formula, symmetry, case, method, remark, result
ZrSnPtS6, P3m1, +0.5% biaxial strain in the (0001) plane, r2SCAN+D3(BJ), -, electron effective mass 0.60 m_e
Hf2Mn4Al3, P-3m1, -, vdW-DF-C09, -, density of states within about 0.2 eV of the Fermi level 0.635 states/eV per atom; spin polarisation near the Fermi level -89.89 %; largest spin moment on one atom 1.362 μB
LiTlO, C2/m, -, HSE06+D3, -, theoretical smallest direct gap 1.137 eV; energy relative to the Pmmn structure 73.12 meV/atom
Mg4TiAg5, P4/mmm, -, DFT-PBEsol, -, density of states within about 0.2 eV of the Fermi level 0.448 states/eV per atom; spin polarisation near the Fermi level 9.83 %; largest spin moment on one atom 0.717 μB
La4SeS3O4, Cm, at 2 GPa, LAK, doubtful, hole mass (harmonic mean over directions) 0.889 m_e
Ba2SrPbS4, P2/m, -, DFT-PBEsol, -, volume 28.9 Å³/atom
CdHgGe2P3As, P1, -, MS-B86bl, -, onset of strong absorption (10 per μm) 1.633 eV; reflectance at 589 nm 43.26 %; refractive index at 589 nm 4.168; extinction coefficient at 589 nm 1.636; refractive index at 193 nm 1.444; extinction coefficient at 193 nm 2.367
Mg8SeTe7, R3m, -, MACE-MPA-0 (machine-learned potential), -, elastic constant C44 10.33 GPa; Poisson's ratio (Hill average) 0.353; longitudinal speed of sound in a polycrystal 3.872 km/s; transverse speed of sound in a polycrystal 1.847 km/s; elastic Debye temperature 192.3 K